Within DFT (PBEsol), the (110) surface of CaCl2 (Fm-3m) (9.4 Å film) is found to have an average nearest-neighbor distance of 2.729 angstrom, a distance between the top and bottom atomic planes of the slab of 7.254 angstrom and a minimum interatomic distance of 2.679 angstrom. Ge2 Ni1 Pt1(010) surface (P21/m, no. 11) (film 3.6 angstroms in thickness) was studied in DFT (PBEsol), where its average nearest-neighbor distance equals 2.415 angstrom, its distance between the top and bottom atomic planes of the slab equals 2.742 angstrom and its minimum interatomic distance equals 2.384 angstrom. N2 Nb1 Ta1(10-10) surface (P-3m1, no. 164) (film 5.1 angstroms in thickness) was studied in DFT (PBE), where its average nearest-neighbor distance equals 2.117 angstrom, its distance between the top and bottom atomic planes of the slab equals 3.813 angstrom and its minimum interatomic distance equals 2.065 angstrom. Within DFT (PBEsol), Pb2 S1 Te1(11-20) surface (R-3m, no. 166) (film 4.4 angstroms in thickness) is found to have an average nearest-neighbor distance of 2.778 angstrom, a distance between the top and bottom atomic planes of the slab of 2.300 angstrom and a minimum interatomic distance of 2.696 angstrom. Within DFT (PBEsol), the (010) surface of In3Al2As4Sb (Cm) (4.3 Å film) is found to have an average nearest-neighbor distance of 2.510 angstrom, a distance between the top and bottom atomic planes of the slab of 3.013 angstrom and a minimum interatomic distance of 2.407 angstrom. Fe2 Ni1 Ru1(110) surface (P4/mmm, no. 123) (film 4.2 angstroms in thickness) was studied in DFT (PBE), where its average nearest-neighbor distance equals 2.449 angstrom, its distance between the top and bottom atomic planes of the slab equals 2.336 angstrom and its minimum interatomic distance equals 2.436 angstrom. The (11-20) surface of MgZnSSe (P3m1) (16.1 Å film) was studied in DFT (PBE), where its average nearest-neighbor distance equals 2.413 angstrom, its distance between the top and bottom atomic planes of the slab equals 14.89 angstrom and its minimum interatomic distance equals 2.289 angstrom. Within DFT (PBEsol), Cd2 O4 Sn1(010) surface (Pbam, no. 55) (film 14.9 angstroms in thickness) is found to have an average nearest-neighbor distance of 2.106 angstrom, a distance between the top and bottom atomic planes of the slab of 13.59 angstrom and a minimum interatomic distance of 2.043 angstrom. Within DFT (PBE), the (100) face of VO2(R) (film 6.9 angstroms in thickness) is found to have an average nearest-neighbor distance of 1.838 angstrom, a distance between the top and bottom atomic planes of the slab of 6.527 angstrom and a minimum interatomic distance of 1.783 angstrom. Within DFT (PBE), C3 Hf2 Ta1(001) surface (I4/mmm, no. 139) (film 6.9 angstroms in thickness) is found to have an average nearest-neighbor distance of 2.232 angstrom, a distance between the top and bottom atomic planes of the slab of 4.545 angstrom and a minimum interatomic distance of 2.191 angstrom. D019 MoRh3(0001) surface (film 6.6 angstroms in thickness) was studied in DFT (PBE), where its average nearest-neighbor distance equals 2.637 angstrom, its distance between the top and bottom atomic planes of the slab equals 4.306 angstrom and its minimum interatomic distance equals 2.628 angstrom. Within DFT (r2SCAN), the (100) surface of NbP2 (C2/m) (7.7 Å film) is found to have an average nearest-neighbor distance of 2.380 angstrom, a distance between the top and bottom atomic planes of the slab of 6.135 angstrom and a minimum interatomic distance of 2.151 angstrom. The (11-20) surface of TiWCN (P3m1) (8.6 Å film) was studied in DFT-LDA, where its average nearest-neighbor distance equals 2.060 angstrom, its distance between the top and bottom atomic planes of the slab equals 7.022 angstrom and its minimum interatomic distance equals 1.927 angstrom. As2 Ni2 Sr1(101) surface (I4/mmm, no. 139) (film 11.6 angstroms in thickness) was studied in DFT (PBE), where its average nearest-neighbor distance equals 2.492 angstrom, its distance between the top and bottom atomic planes of the slab equals 10.75 angstrom and its minimum interatomic distance equals 2.294 angstrom. hcp Cu(10-11) surface (P63/mmc, no. 194) (film 3.9 angstroms in thickness) was studied in DFT (PBE), where its average nearest-neighbor distance equals 2.516 angstrom, its distance between the top and bottom atomic planes of the slab equals 2.214 angstrom and its minimum interatomic distance equals 2.498 angstrom. Mn1 Nb2 Si6(001) surface (C222, no. 21) (film 13.1 angstroms in thickness) was studied in DFT (PBE), where its average nearest-neighbor distance equals 2.501 angstrom, its distance between the top and bottom atomic planes of the slab equals 10.79 angstrom and its minimum interatomic distance equals 2.460 angstrom.